At the DFT-r2SCAN level, ZnTe (zinc telluride) in F-43m, No. 216 (fully relaxed (111)[-1-12] shear deformation) shows an interatomic distance of the most elongated Zn-Te neighbor pair at 17.5% applied shear strain of 2.694 Å, an interatomic distance of the most elongated Zn-Te neighbor pair at 21% applied shear strain of 2.718 Å, an interatomic distance of the most elongated Zn-Te neighbor pair at 24.5% applied shear strain of 2.753 Å, an interatomic distance of the most elongated Zn-Te neighbor pair at 28% applied shear strain of 2.799 Å, an interatomic distance of the most elongated Zn-Te neighbor pair at 31.5% applied shear strain of 2.876 Å and an interatomic distance of the most elongated Zn-Te neighbor pair at 33.2% applied shear strain of 2.927 Å.